monoclinic HfO$_{2}$ (space group P2$_{1}$/c), complex formed by a Si atom occupying a Hf lattice site and a Zr atom occupying a Hf lattice site, charge 0, C1 symmetry, local vibrational mode: the highest of 2, mainly a stretch of O-Si; r²SCAN (remark: its lab check passed, but had no case like this; the structure may be metastable in r2SCAN); harmonic wavenumber: 943 cm-1; harmonic wavenumber (³⁰Si in place of ²⁸Si at the defect's Si): 937 cm-1; harmonic wavenumber (¹⁸O in place of ¹⁶O at an O 1.64 Å from the defect's Si): 904 cm-1
a-SiO$_{2}$ with 4.1 surface OH sites per nm², gain peak (mostly the antisymmetric Si-O stretch of O bonded to two Si) in the infrared difference spectrum (after less before, reacting groups only, field normal to the surface, 20 cm-1 line width) of the step O-H* + Si(nPr)(OMe)3 → O-Si(nPr)(OMe)2* + MeOH, 1.5 nm² cell; r²SCAN+rVV10 (remark: such values missed their lab check in r2SCAN+rVV10; one small patch, and a learned potential made the glass; the product may have lower forms); harmonic wavenumber: 1167 cm-1
gaseous YH3, name: yttrium trihydride; ωB97X-D3(BJ); harmonic wavenumber (mode 1 of 6 in ascending order): 100 cm-1; harmonic wavenumber (mode 2 of 6 in ascending order): 564 cm-1; harmonic wavenumber (mode 3 of 6 in ascending order): 564 cm-1; harmonic wavenumber (mode 4 of 6 in ascending order): 1447 cm-1; harmonic wavenumber (mode 5 of 6 in ascending order): 1447 cm-1; harmonic wavenumber (mode 6 of 6 in ascending order): 1523 cm-1
Cu(111) (clean), gain peak (mostly the wag of CH2 bonded to C and S) in the infrared difference spectrum (after less before, reacting groups only, field normal to the surface, 20 cm-1 line width) of the step EtSH → SEt* + H* (EtSH dissociates at a bond to H), 0.9 nm² cell; r²SCAN+rVV10 (remark: such values missed their lab check in r2SCAN+rVV10; the product may have lower forms); harmonic wavenumber: 1247 cm-1
c-Si, complex formed by a substitutional Ge impurity and a substitutional N impurity, charge 0, C3v symmetry, local vibrational mode: the only one, 2-fold degenerate; RPBE at r²SCAN's lattice; harmonic wavenumber (64-site cell, one k-point): 620 cm-1
hydroxyl-terminated α-Al$_{2}$O$_{3}$(0001) (15.3 μ-OH/nm²), band of the O-H stretch of hydrogen-bonded OH bonded to two Al (the 2nd highest in wavenumber of 3 such; one mode per cell) at the reacting site after the step O-H* + SiMe3Cl → O-SiMe3* + HCl, 1.4 nm² cell; rev-vdW-DF2 (remark: such values missed their lab check in r2SCAN+rVV10; the product may have lower forms); harmonic wavenumber: 3617 cm-1
InGaZnO4 (space group P2/m), Si on Ga's site next to a vacancy of O, Ga and Zn ordered in rows, charge +1, C1 but nearly Cs symmetry, local vibrational mode: the 3rd highest of 4; HSE06 at r²SCAN's lattice (remark: its lab check passed, but had no case like this); harmonic wavenumber: 867 cm-1
NH$_{2}$/NH-terminated β-Si$_{3}$N$_{4}$(0001) (6.0 NH$_{2}$ nm⁻², 6.0 NH nm⁻²), band of the bend of NH bonded to two Si (mixed with the umbrella of CH3 bonded to Si; one mode per cell) at the reacting site after the step N-H* + SiMe3(NMe2) → N-SiMe2(NMe2)* + CH4, 1.5 nm² cell; r²SCAN+rVV10 (remark: such values missed their lab check in r2SCAN+rVV10; the product may have lower forms); harmonic wavenumber: 1256 cm-1
4H-SiC, complex formed by a S atom occupying a C lattice site and a H interstitial defect, 4H polytype, charge +1, Cs symmetry, local vibrational mode: the highest of 3, mainly a stretch of Si-H; r²SCAN; harmonic wavenumber: 2171 cm-1; harmonic wavenumber (D in place of the defect's H): 1553 cm-1
cubic Y$_{2}$O$_{3}$, H interstitial defect, charge +1, C1 symmetry, local vibrational mode: the highest of 3, mainly a stretch of O-H; r²SCAN (remark: rough, as the stretch pulls hard on its neighbours); harmonic wavenumber: 3273 cm-1; harmonic wavenumber (D in place of the defect's H): 2385 cm-1; harmonic wavenumber (¹⁸O in place of ¹⁶O at an O 0.99 Å from the defect's H): 3262 cm-1
hydroxylated MgO(111), with 13.1 bridging OH per nm², band of the O-H stretch of OH bonded to three Mg (6 modes per cell) at the reacting site before the step O-H* + MoO2Cl2 → O-MoO2Cl* + HCl, 0.9 nm² cell; GGA-PBEsol (remark: such values missed their lab check in r2SCAN+rVV10); harmonic wavenumber (intensity-weighted mean): 3822 cm-1
TiN(111), with a full layer of NH in the places of the next N, band of the bend of NH bonded to three Ti (mixed with the skeletal bend at NH bonded to three Ti; the 3rd highest in wavenumber of 3 such; 17 modes per cell), 0.9 nm² cell; rev-vdW-DF2 (remark: such values missed their lab check in r2SCAN+rVV10; an idealized termination); harmonic wavenumber (intensity-weighted mean): 494 cm-1
wurtzite GaN (space group P6$_{3}$mc), N self-interstitial, charge +2, C1 but nearly Cs symmetry, local vibrational mode: the 2nd highest of 3, mostly of atoms other than the defect's N, in a phonon gap; RPBE at r²SCAN's lattice (remark: its lab check passed, but had no case like this); harmonic wavenumber: 483 cm-1
bare AlN(10-10), band of the skeletal bend at Al bonded to four N (mixed with the antisymmetric Al-N stretch of N bonded to three Al and Si; skeletal bend at Si bonded to three C and N; the lower in wavenumber of 2 such; one mode per cell) at the reacting site after the step SiMe3(NMe2) → SiMe3* + NMe2*, 0.9 nm² cell; r²SCAN+rVV10 (remark: the product may have lower forms); harmonic wavenumber: 610 cm-1
otherwise hydrogen-covered germanium (110) face, loss peak (mostly the Ge-H stretch of GeH bonded to three Ge) in the infrared difference spectrum (after less before, reacting groups only, field normal to the surface, 20 cm-1 line width) of the step SiH4(g) → SiH3* + H* (at two bonded surface atoms (bare Ge and bare Ge)), 1.4 nm² cell; r²SCAN+rVV10 (remark: the product may have lower forms); harmonic wavenumber: 2018 cm-1
monoclinic ZrO$_{2}$ (space group P2$_{1}$/c), complex formed by a F interstitial defect and a H interstitial defect, charge +1, C1 symmetry, local vibrational mode: the 2nd highest of 2, a bend or wag of H across its bond to O; PBEsol at r²SCAN's lattice; harmonic wavenumber: 876 cm-1